Compound; Symmetry; System; Method; Median ħω of optical transitions [eV]
ScInN2; Cmmm; 1 + 1 superlattice; HSE; 7.183
GeSeS; P-4m2; 2 + 2 superlattice; HSE06+D3(BJ); 6.423
CuKC₂; P4₂/mmc; -; mBJ; 4.920
La2Se3; P21/m; -; GGA-PBEsol; 4.479
CsLaCdS3; Cmcm; -; HSE12s; 7.027
ordered Cd₀.₅Hg₀.₅O; P2₁/c; 2 + 2 superlattice; r2SCAN+D3(BJ); 4.943
AuO; C2/m; -; r2SCAN+D3(BJ); 2.084
HfZr₂GeO₈; I-4; 1 + 1 superlattice; HSE; 10.48
Sc₂AgCuS₄; I-4; 1 + 1 superlattice; HSE; 6.134
LaKF4; P4/mmm; -; HSE03; 15.26
CuBSeS; I212121; 1 + 1 superlattice; evGW0@PBEsol; 6.008
AlSb; P4₂/mnm; -; r2SCAN+D4; 3.949
Rb₆TeSe₅; P31m; -; mBJ; 7.276
YS₂; Immm; -; HSE; 6.566
Ba₂CPNI₂; Cm; -; TASK; 8.210
PbSeS; P2/m; 1 + 1 superlattice; QSGW; 4.546